At the HSE06 level, chlorine on the oxygen site (ClO) in Ca₃ZnO (space group R3̄m) (site fraction 1/7) shows an energy of substitution of 3.2 eV.
At the MACE-MPA-0 (machine-learned potential) level, chlorine on the sulfur site (ClS) in GaPSSe₃ (space group P1) (site fraction 1/6) shows an energy of substitution of -0.5 eV.
According to MACE-MPA-0 (machine-learned potential), aluminum on the silicon site (AlSi) (site 1 of 2) in ordered Ge₀.₆Si₀.₄ (space group I4̄m2) (site fraction 1/20) has an energy of substitution of 0.2 eV.
According to HSE06, zirconium on the hafnium site (ZrHf) (6-fold site) in Ti2Ni-type Hf₂Rh (site fraction 1/16) has an energy of substitution of 0.0 eV.
According to r²SCAN+D3(BJ)-ATM, yttrium on the tungsten site (YW) in WAl₅ (space group P6₃22) (site fraction 1/8) (remark: doubtful) has an energy of substitution of 1.6 eV.
According to PBEsol, Y substituting for La in La2ScPd4Sb3 (space group C222) (1 in 6) has an energy of substitution of 0.4 eV.
At the PBEsol level, phosphorus on the titanium site (PTi) in spinel titanium disulfide (site fraction 1/16) shows an energy of substitution of 3.7 eV.
According to HSE06, Ga substituting for Ge (site 2 of 4) in SnGe2Se2Te (space group P3m1) (1 in 12) (remark: doubtful: it includes the strain energy of another functional's geometry) has an energy of substitution of 0.0 eV.
At the PBEsol level, lithium on the silicon site (LiSi) (site 2 of 2) in kyanite (Al₂SiO₅) (site fraction 1/8) (remark: doubtful: the cell isn't fully relaxed) shows an energy of substitution of 9.9 eV.
At the r²SCAN+rVV10 level, titanium on the scandium site (TiSc) in SrScSb (space group I4/mmm) (site fraction 1/10) (remark: doubtful: it includes the strain energy of another functional's geometry) shows an energy of substitution of -0.5 eV.
At the HSE06 level, zinc on the indium site (ZnIn) (next to 3 P and 1 Sb) in In₂GaP₂Sb (space group Cm) (site fraction 1/12) shows an energy of substitution of 0.3 eV.
According to PET-OMat-S+D3(BJ) (machine-learned potential), Pb substituting for In (site 1 of 4) in In4Ga4Se7Te (space group Pm) (1 in 8) has an energy of substitution of 1.0 eV.
At the AM05 level, germanium on the indium site (GeIn) in In₂AlTe₄ (space group I4̄2m) (site fraction 1/8) (remark: doubtful: it includes the strain energy of another functional's geometry) shows an energy of substitution of 0.6 eV.
According to r²SCAN+rVV10, cadmium on the gallium site (CdGa) (site 4 of 4) in Ga₄Al₂BP₇ (space group R3m) (site fraction 1/16) (remark: doubtful: it includes the strain energy of another functional's geometry) has an energy of substitution of 1.9 eV.
At the HSE06 level, tin on the zirconium site (SnZr) (next to 3 S and 3 Se) in a sheet of Zr₂TiS₃Se₃ (site fraction 1/6) (remark: doubtful: it includes the strain energy of another functional's geometry) shows an energy of substitution of 4.2 eV.
At the MACE-MPA-0 (machine-learned potential) level, boron on the nitrogen site (BN) in Ba₂RhBiN (space group P4/mmm) (site fraction 1/6) shows an energy of substitution of 1.0 eV.